We ran SevenNet-l3i5 (machine-learned potential) on tetragonal NbFeBa2O6 (P4/mmm, tetragonal) (P4/mmm ordered phase, 67% dissimilar pairs) and found that its energy relative to the P4/mmm order with 33% unlike pairs is -7.730 meV/atom.
When tetragonal Hf2SrBaO6 (P4/mmm, tetragonal) (P4/mmm ordered phase, 67% dissimilar pairs) is calculated with MACE-MPA-0 (machine-learned potential), the energy relative to the P4/mmm order with 33% unlike pairs is 1.819 meV/atom.
We ran AM05 on tetragonal BiBa2ScO6 (P4/mmm, tetragonal) (P4/mmm ordered phase, 67% dissimilar pairs) (remark: doubtful: it includes the strain energy of another functional's geometry) and found that its energy relative to the P4/mmm order with 33% unlike pairs is -21.04 meV/atom.
When KLaTi2O6 (Fm-3m) is calculated with BLYP, the energy relative to the P4/mmm order with 33% unlike pairs is 50.98 meV/atom.
When Mg6AuAg (P4/mmm) (P4/mmm order with 67% unlike pairs) is calculated with PBE+D4 (remark: doubtful: it includes the strain energy of another functional's geometry), the energy relative to the P4/mmm order with 33% unlike pairs is 3.326 meV/atom.
When tetragonal CoMnHf2 (I4mm, tetragonal) is calculated with DFT (PBE) (remark: doubtful: it includes the strain energy of another functional's geometry), the energy relative to the P4/mmm order with 33% unlike pairs is 10.24 meV/atom.
We ran DFT (PBEsol) on Hf2VRh (I41/amd) (remark: doubtful) and found that its energy relative to the P4/mmm order with 33% unlike pairs is 6.278 meV/atom.